First-principles data

ωB97M-V/SMD//B3LYP-D4 with no outer waters run on aqueous conversion of [MoO3Cl2(H2O)]²⁻ (distorted octahedral, singlet) to [MoO3Cl2]²⁻ (trigonal bipyramidal, singlet), balanced by liquid water (remark: not checked against measurements) finished: standard Gibbs energy change at 25 °C = -6.5 kJ/mol
LAK ΔSCF on r2SCAN geometries run on InGaZnO4 in the amorphous state, O atom (neighbours Zn at 1.94 Å (which has 5 O), Zn at 2.06 Å (4 O), In at 2.08 Å (5 O), In at 2.17 Å (5 O)), defect-free, quenched sample 1 (remark: not checked against measurements; a learned potential made the glass) finished: core-level O 1s binding-energy shift (relative to its element's mean in the defect-free film) = -0.03 eV
ωB97M-V/SMD//B3LYP-D4 run on breaking of the Ta-O bond in a cluster model of Ta2O5, TaO(OH)2-OTaO(OH)2, by aqueous H2O2 along a pathway that preserves the latter's O-O bond, 3 further explicit waters, etchant at 1 mol/L, a path on which the metal first binds the new group (remark: this method missed its lab check; in ωB97M-V/SMD it lies below a neighboring minimum, so is no barrier from that side; includes the metal's uptake of water; the metal may hold too few waters; forms with a further bridge, which can be much lower, were left out) finished: Gibbs energy of the second transition state relative to the separated reactants (H transfer, 25 °C) = -59.1 kJ/mol
PBEsol ΔSCF on r2SCAN+rVV10 geometries run on hydroxylated monoclinic HfO2(-111), with 2.3 terminal OH and 2.3 bridging OH per nm², C atom (bonded to 3 H and O; one of 3 alike) of intact adsorbed Si(nPr)(OMe)3, coverage 0.76 per nm² (remark: not checked against measurements) finished: core-level C 1s binding-energy shift (relative to C bonded to 3 H and O in gaseous Si(nPr)(OMe)3) = -0.85 eV
DFT-HSE06 run on Al7BN8 (Cm), W dopant on an Al site, an ordered alloy, on the 4b site with 4 N neighbours at a mean 1.90 Å finished: distance from the W atom to its nearest neighbour, N (charge 0) = 1.97 Å, displacement of the W atom from the lattice site (charge 0) = 0.22 Å, distance from the W atom to its nearest neighbour, N (charge -1) = 2.03 Å, displacement of the W atom from the lattice site (charge -1) = 0.31 Å, distance from the W atom to its nearest neighbour, N (charge -2) = 2.10 Å, displacement of the W atom from the lattice site (charge -2) = 0.35 Å
HISS run on Si dangling bond (backed by two N and one O) with added Cl near the interface of Si4O5N2 on Si(001), 4.1 Å into the amorphous Si4O5N2 from interface 1 (remark: one site in one model; the site was built around H, so may be tight; a lower structure may be missing; not checked against measurements) finished: binding energy (positive if bound) relative to a free Cl atom (charge 0 before and after) = 2.45 eV, binding energy (positive if bound) relative to a free Cl atom (Fermi level at the VBM of Si) = 2.40 eV, binding energy (positive if bound) relative to a free Cl atom (Fermi level at mid-gap of Si) = 2.45 eV, binding energy (positive if bound) relative to a free Cl atom (Fermi level at the CBM of Si) = 2.45 eV
DFT-HSE06 run on Si dangling bond (backed by two N and one O) with P in place of the Si near the interface of SiO2 on Si3N4, 0.7 Å into the amorphous Si3N4 from interface 2 (remark: one site in one model) finished: net spin moment (charge state 0) = 0.00 μB, length of the P atom's shortest bond, to O (charge state 0) = 1.635 Å, intrinsic atomic orbital (IAO) charge of the P atom (charge state 0) = 1.11 e
r2SCAN+rVV10 run on Ga dangling bond back-bonded to three N atoms near the SiO2/GaN(1-100) interface, 0.7 Å into the GaN from interface 1, total charge 0, reaction: Ga• + H2 → Ga-H + H (remark: one path at one site in one model; a doubtful saddle; no saddle lies above both ends; not checked against measurements) finished: forward barrier = 0.93 eV
ωB97M-V//ωB97X-D3(BJ) run on the gas-phase dissociation C2F⁻ → CF⁻ + C, parent molecule: fluoroethynyl radical (remark: not checked against measurements) finished: dissociation energy at 0 K = 7.94 eV
RPBE//rev-vdW-DF2 run on NO(ads) on Rh(111), 1.01 nm² cell finished: mean adsorption energy per adsorbate (negative if bound) (1.0 per nm²) = -2.01 eV, mean adsorption energy per adsorbate (negative if bound) (4.0 per nm²) = -1.98 eV, mean adsorption energy per adsorbate (negative if bound) (6.0 per nm²) = -1.94 eV, mean adsorption energy per adsorbate (negative if bound) (7.9 per nm²) = -1.91 eV, mean adsorption energy per adsorbate (negative if bound) (9.9 per nm²) = -1.72 eV, mean adsorption energy per adsorbate (negative if bound) (11.9 per nm²) = -1.58 eV
harmonic transition-state theory on RPBE//rev-vdW-DF2 run on CH3NH* decomposition to CH2NH* + H* on the Si termination of C49-TiSi2(021) in the a < c < b cell setting (remark: the surface itself rearranges) finished: log10 of the backward rate constant in s⁻¹ (300 °C, per site at unit coverages) = 5.3
rev-vdW-DF2 run on amorphous SiO2 with 4.1 OH/nm², band of the scissor of SiH2 bonded to two O (one mode per cell) at the reacting site after the step O-H* + O-SiH3* → (O)2SiH2* + H2 (earlier: SiH3(NiPr2) binds at O-H and loses NiPr2 as HNiPr2), 1.5 nm² cell (remark: such values missed their lab check in r2SCAN+rVV10; one small patch, and a learned potential made the glass; the product may have lower forms) finished: harmonic wavenumber = 960 cm-1
r2SCAN+rVV10 run on Sr-substituted polar orthorhombic ZrO2 with Sr on 3.12% of cation sites and 1.56% of the O sites vacant to compensate it, clamped to the polar phase's (111) plane at +1% biaxial strain, in its own lowest orientation, one quasi-random Zr31SrO63 cell finished: effective coordination number of Sr = 6.3, mean bond length of Sr = 2.450 Å, effective coordination number of Zr = 6.6, mean bond length of Zr = 2.148 Å, effective coordination number of O = 3.3, mean bond length of O = 2.149 Å
DFT-r2SCAN run on Ga-substituted SiGe (F-43m, 1.56% Ga occupancy on the Ge site, 3.7×10²⁰ cm⁻³), ordered alloy, periodic array of neutral dopants, at the undoped r2SCAN lattice (remark: not checked against measurements) finished: mean linear lattice strain if the cell were freed = 0.007 %, linear lattice strain per dopant density = 0.19 Å³, computed change in the band gap from the dopants' lattice strain alone = 0.000 eV
LAK on r2SCAN geometries run on a-InGaZnO (In:Ga:Zn = 1:3:2), Ga atom (with a share of the trapped electrons; neighbours O at 1.80, 1.86 and 1.96 Å; nearest metal Ga at 2.47 Å; 1.45 Å from the defect) at an O vacancy (charge 0; the missing O was bonded to 3 Ga; nearest metals Ga at 1.4 Å, Ga at 1.7 Å, Ga at 2.1 Å, Ga at 3.5 Å and Ga at 3.5 Å) (remark: such values missed their lab check; a learned potential made the glass) finished: quadrupole coupling C_Q of ⁷¹Ga = 20.8 MHz, field-gradient asymmetry η = 0.55
HSE06 + transition-state theory with a kT/h prefactor run on a Si dangling bond (backed by three Si) near the interface of SiO2 on Si0.75Ge0.25(001) strained to Si, 0.8 Å into the Si0.75Ge0.25 from interface 2, total charge 0, reaction: Si-F + H2O → Si-OH + HF (remark: one path at one site in one model; may include a change elsewhere in the stack; not checked against measurements) finished: log10 of the zero-point-corrected forward rate per second (at 125 °C) = 4.5, log10 of the zero-point-corrected forward rate per second (at 400 °C) = 8.2, log10 of the zero-point-corrected reverse rate per second (at 125 °C) = 7.7, log10 of the zero-point-corrected reverse rate per second (at 400 °C) = 10.1
PBEsol + Boltzmann transport with a constant mean free path run on ZrCl (zirconium monochloride) (R-3m), r2SCAN structure (remark: the same calculation in r2SCAN missed its lab check; without dispersion, so weakly bound layers or chains may lie too far apart; the lattice has imaginary phonons at 295 K in one or more functionals; the mean Hall coefficient's sign depends on the scattering that is assumed; so anisotropic that a polycrystal's value can lie far from the mean; numerically unsure, as it hardly conducts in one direction) finished: ordinary weak-field Hall coefficient at 295 K (negative if electron-like) (field along a) = -105 ×10⁻¹⁰ m³/C, ordinary weak-field Hall coefficient at 295 K (negative if electron-like) (field along c) = -22.9 ×10⁻¹⁰ m³/C, ordinary weak-field Hall coefficient at 295 K (negative if electron-like) (averaged over directions) = -77.5 ×10⁻¹⁰ m³/C
transition-state theory with Eckart tunneling on ωB97M-V//ωB97X-D3(BJ) run on gas-phase ligand exchange Rh(hfac)(CO)2 + Al(CH3)3 → Rh(CH3)(CO)2 + Al(hfac)(CH3)2, hfac: hexafluoroacetylacetonate (remark: not checked against measurements; one step's saddle wasn't found in DFT; overstated, as the saddle lies below the reactants) finished: log10 of the reaction probability per collision (100 °C, high-pressure limit) = -4.2, log10 of the reaction probability per collision (200 °C, high-pressure limit) = -4.6, log10 of the reaction probability per collision (300 °C, high-pressure limit) = -4.8, log10 of the reaction probability per collision (400 °C, high-pressure limit) = -5.0
rev-vdW-DF2 run on SiH3Cl surface species on the mixed Ni–Si termination of NiSi(111) with cyclopentadienyl (Cp) preadsorbed at an areal density of 1.9 nm⁻², 1.54 nm² cell (remark: this method missed its lab check on clean surfaces; an adsorbed state may be short-lived) finished: adsorption energy (negative if bound) = -0.44 eV
r2SCAN molecular dynamics run on ordered Si0.5Ge0.5 (F-43m), silicon recoil atom, bonded to 4 Ge, 144-atom cell at 0 K, kicked along [-1 1 0.2], 43° from pointing at a bonded neighbour, on a line that passes 0.5 Å from the Si atom 3.9 Å ahead, one trajectory after a recoil of 11.9 eV finished: time of the highest potential energy = 112.9 fs, distance of the struck atom from its site (at the highest potential energy) = 4.12 Å, closest Ge-Ge approach in the cell = 2.39 Å, closest Ge-Si approach in the cell = 1.90 Å, closest Si-Si approach in the cell = 2.28 Å
scalar-relativistic LDA run on oxygen–argon neutral-atom pair in isolation, lowest electronic state found, head-on collision, by centre-of-mass energy (remark: not checked against measurements) finished: distance of closest approach (at 1000 eV) = 0.3428 Å, distance of closest approach (at 3000 eV) = 0.2094 Å
optB88-vdW//rev-vdW-DF2 run on the reaction Nb(N(CH3)2)5(g) + 2/3 Si3H8(g) → NbSi2(s) + 5 CH3NCH2(g) + 31/6 H2(g) (remark: this method missed its lab check, putting depositions too far uphill) finished: electronic reaction energy = 4.98 eV, reaction free energy with each gas at 1 bar (200 °C) = -1.57 eV, reaction free energy with each gas at 1 bar (300 °C) = -2.74 eV, reaction free energy with each gas at 1 bar (400 °C) = -3.90 eV
ωB97M-V//r2SCAN+rVV10 run on NH3 on amorphous Al2O3 bearing 7.2 nm⁻² F, coverage 0.90 per nm², intact (remark: not checked against measurements; one small patch, and a learned potential made the glass; the surface is metastable, as it has a lower form; a bond of the surface opens) finished: adsorption energy (negative if bound) = -1.72 eV
HSE06 on r2SCAN geometries run on amorphous In-Ga-Zn oxide (In:Ga:Zn = 4:2:3), nearest metal to an H on metal at an O vacancy holding one H (charge -1; with two electrons trapped on metals) (remark: such values missed their lab check; a learned potential made the glass; some sites may ionize in a larger cell; some sites include a lasting rearrangement of the glass; most sites are probably less stable than at charge +1) finished: size of the quadrupole coupling C_Q of ⁷¹Ga (mean over 5 sites where that is Ga) = 21.7 MHz, size of the quadrupole coupling C_Q of ⁷¹Ga (lowest of 5 sites where that is Ga) = 16.7 MHz, size of the quadrupole coupling C_Q of ⁷¹Ga (highest of 5 sites where that is Ga) = 26.3 MHz, scatter (1σ) of the size of the quadrupole coupling C_Q of ⁷¹Ga (over 5 sites where that is Ga) = 4.3 MHz
DFT-HSE06 run on 3C-silicon carbide (F-43m), interstitial Ta (remark: a lower state may be missing; this method missed its lab check) finished: highest stable charge = 5 e, lowest stable charge = 0.00 e
r2SCAN+rVV10//rev-vdW-DF2 run on CH3N(C)CH3(ads) → CH3N(C)CH2(ads) + H(ads) on the Cu(111) surface (remark: not checked against measurements) finished: reaction energy (each species adsorbed separately) = 1.08 eV
HISS + transition-state theory with a kT/h prefactor run on near-interface dangling-bond defect on a Si atom bonded to three other Si atoms, in HfO2/SiO2 on (001) silicon, 0.6 Å into the Si from interface 4, the lower (001) face of Si against SiO2, total charge 0, reaction: Si• + NH3 → Si-NH2 + H (remark: one path at one site in one model; the bonds that change differ from those named; the released atom ends up bonded, not free; not checked against measurements) finished: log10 of the zero-point-corrected forward rate per second (at 125 °C) = -3.9, log10 of the zero-point-corrected forward rate per second (at 400 °C) = 3.2
rev-vdW-DF2//r2SCAN+rVV10 run on Si(100)-(2×1), with one H on each dimer atom, etch step (*Si)2(*SiH)SiF + HF(g) + HF(g) → (*Si)(*SiH)SiF2 + *SiH + HF(g) (HF breaking the Si-Si back bond, with a second HF as the proton's relay), 1.18 nm² cell (remark: not checked against measurements) finished: co-adsorption energy of both molecules before reaction (negative if bound) = -0.70 eV, reaction energy (from the separated reactants to the separated products) = -0.74 eV, reaction energy (from the separated reactants to the adsorbed products, before desorption) = -0.99 eV, desorption energy of the gaseous product = 0.25 eV
r2SCAN+rVV10 run on In-substituted wurtzite Al0.83Sc0.17N (16.7% cation-site substitution), stress-free, one quasi-random Al32Sc8In8N48 cell, single domain finished: clamped-ion piezoelectric constant e33 = -0.58 C/m², internal-strain part of the piezoelectric constant e33 = 2.29 C/m², clamped-ion elastic constant C33 = 396 GPa
LAK with a full core hole on r2SCAN geometries run on Ga2O3 in the amorphous state, O atom (neighbours Ga at 1.86 Å (which has 4 O), Ga at 1.89 Å (5 O), Ga at 2.09 Å (5 O)), defect-free, quenched sample 3, 1 eV broadening, energy scale calibrated to ZnO's measured peak (remark: not checked against measurements; a learned potential made the glass) finished: peak cross-section of the O K-edge absorption (1st of 2 peaks) = 1.37 Mb, peak cross-section of the O K-edge absorption (2nd of 2 peaks) = 0.89 Mb
transition-state theory with Eckart tunneling on CCSD(T)//ωB97X-D3(BJ) run on gas-phase reaction MoO2Br2 + SiH3OH → MoO2(OSiH3)Br + HBr, second reactant: a molecular model of a lone silanol, in its smallest model; surface modeled: silica (remark: not checked against measurements; its basis overbinds saddles with such heavy atoms, so the barrier is probably too low) finished: log10 of the rate constant in cm³ molecule⁻¹ s⁻¹ (100 °C, high-pressure limit) = -19.8, log10 of the rate constant in cm³ molecule⁻¹ s⁻¹ (200 °C, high-pressure limit) = -18.7, log10 of the rate constant in cm³ molecule⁻¹ s⁻¹ (300 °C, high-pressure limit) = -18.0, log10 of the rate constant in cm³ molecule⁻¹ s⁻¹ (400 °C, high-pressure limit) = -17.5
r2SCAN molecular dynamics run on pristine tungsten (110) surface, recoil ejection of W from the surface, kick along the outward normal to the W atom, which has 10 W-W bonds to the surface and is outermost, 0.85 nm² cell at 0 K, one trajectory after a recoil of 11.18 eV finished: gain in potential energy (at 15.94 fs) = 1.18 eV, gain in potential energy (at 33.28 fs) = 2.85 eV, gain in potential energy (at 49.12 fs) = 4.32 eV, gain in potential energy (at 70.85 fs) = 6.16 eV, gain in potential energy (at 96.8 fs) = 7.79 eV, gain in potential energy (at 123.11 fs) = 8.88 eV